Computed values

Within r²SCAN with HSE06 band edges, O on N's site in Sr2GaGeN (P21/m) (in the growth that favours it most) (remark: further charges may be stable) is found to have a defect formation energy ΔHD,q (q = +1, EF = EV) of 0.50 eV and a defect formation energy ΔHD,q (q = 0, EF = EV) of 0.98 eV. Within r²SCAN with HSE06 band edges, F on O's site in V2WO8 (Cm) (site 2a at 0.0 0 0.62, in the growth that favours it most) (remark: further charges may be stable) is found to have a defect formation energy ΔHD,q (q = 0, EF = EV) of 0.17 eV. Within r²SCAN + spin-orbit coupling, Pt₄Pd₃Cr (I4/mmm, #139) is found to have a magnetocrystalline anisotropy constant of -2.54 MJ/m³ and a MCA energy of -1.9 meV per magnetic atom. Au₅Mn₂ (C2/m, #12) was studied in r²SCAN + spin-orbit coupling, where its Mn orbital moment for magnetization along [−0.38 0 1] equals -0.002 μ_B and its Mn orbital moment for magnetization along the b axis equals 0.001 μ_B. Hg₂AgCsCl₆ (C2/c, #15) was studied in r²SCAN+rVV10, where its Vzz at the Hg nucleus equals -44.1 ×10²¹ V/m², its EFG asymmetry (Hg) equals 0.06, its magnitude of the Hg quadrupole coupling constant equals 412 MHz and its frequency of the uppermost Hg NQR line equals 206 MHz. Within r²SCAN with HSE06 band edges, Mn replacing Ho in Ho₃PrS₆ (P2₁/m, #11) (crystallographic site 2e at (0.16, 0.25, 0.59), synthesis conditions most favoring the defect) is found to have a defect formation energy ΔHD,q (q = +1, EF = EV) of 0.35 eV, a defect formation energy ΔHD,q (q = 0, EF = EV) of 0.83 eV and a defect formation energy ΔHD,q (q = -1, EF = EV) of 1.46 eV. Ra2PtAmO6 (Fm-3m) was studied in r2SCAN, where its μ_0M_s equals 0.38 T. Within r²SCAN + spin-orbit coupling, conduction-band electrons in MgTe₂O₅ (Pbcn, #60) is found to have a maximum S²σ/τ at 900 K of 26 ×10¹⁰ W/(m K² s). RhCoFe₄Si₂ (P4̄m2, #115) was studied in r²SCAN + spin-orbit coupling, where its magnetocrystalline anisotropy constant equals -0.14 MJ/m³ and its MCA energy equals -0.016 meV per magnetic atom. Within r2SCAN, L12 Ir₃Zr (Pm3̄m, #221) is found to have a Vzz at the Ir nucleus of -4.71 ×10²¹ V/m², an EFG asymmetry (Ir) of 0.00, a magnitude of the Ir quadrupole coupling constant of 92.8 MHz and a frequency of the uppermost Ir NQR line of 46.4 MHz. La on V's site in LaVO4 (P21/c) (in the growth that favours it most) was studied in r²SCAN with HSE06 band edges, where its defect formation energy ΔHD,q (q = +4, EF = EV) equals -2.54 eV, its defect formation energy ΔHD,q (q = +3, EF = EV) equals -0.93 eV, its defect formation energy ΔHD,q (q = +1, EF = EV) equals 1.69 eV, its defect formation energy ΔHD,q (q = -1, EF = EV) equals 6.36 eV and its defect formation energy ΔHD,q (q = -2, EF = EV) equals 8.35 eV. Within r2SCAN, Zn₃AuIr₂Y₃ (P6̄2m, #189) is found to have a Vzz at the Au nucleus of 12.5 ×10²¹ V/m², an EFG asymmetry (Au) of 0.00, a magnitude of the Au quadrupole coupling constant of 165 MHz and a frequency of the uppermost Au NQR line of 82.5 MHz. Within r²SCAN+rVV10 shifted to the HSE06 gap, SrGeS₂ (C2/m, #12) is found to have a refractive index at a wavelength of 589 nm of 1.88. SnO₄Se (Ima2, #46) (300 K) was studied in r2SCAN, where its ω at 50% κph accumulation (100 nm grains) equals 70 cm^-1 and its ω at 90% κph accumulation (100 nm grains) equals 387 cm^-1. Within r²SCAN + spin-orbit coupling, SrCoSi2 (R-3m) is found to have a m_orb(Si) for M ∥ c of 0.001 μ_B, a Co orbital magnetic moment (spin quantization axis along a) of 0.056 μ_B and a Si orbital magnetic moment (spin quantization axis along a) of 0.003 μ_B. Within DD-RSH-CAM, a S vacancy in AlTlGeS₃ (P2₁/m, #11) (reduced coordinates (0.64, 0.25, 0.4), position 2e) (remark: further charges may be stable) is found to have a (+2/+1) CTL above the VBM of 0.44 eV, a (+2/+1) CTL below the CBM of 0.77 eV, a (+1/0) CTL above the VBM of 0.56 eV and a donor ionization energy (+1/0) of 0.65 eV.